Compound; Case; Functional; Remark; Result
anatase TiO2 with 1 W for Ti and 2 N for O in 8 formula units; lowest arrangement found, stress-free, space group Cm, the ideal anatase cell's axes a ≤ b; r2SCAN+rVV10; "not checked against measurements; includes local shifts around the defects"; "mean polar displacement Δ_Ti along a 0.000 angstrom; polar displacement parallel to b averaged over titanium sites 0.009 angstrom; mean Ti polar displacement ⟨u_c⟩ 0.001 angstrom; polarization estimated from nominal ionic charges 8.3 μC/cm²"
TiO2 in the rutile structure with Sn occupying 6 of the Ti sites in 8 formula units; one quasi-random cell, stress-free, space group Cm, the ideal rutile cell's axes a ≤ b; r2SCAN+rVV10; "not checked against measurements; functionals disagree on whether it's polar; undoped rutile TiO2 comes out much too soft; includes local shifts around the defects"; "mean polar displacement Δ_Ti along a 0.037 angstrom; polar displacement parallel to b averaged over titanium sites 0.037 angstrom; mean Ti polar displacement ⟨u_c⟩ 0.009 angstrom"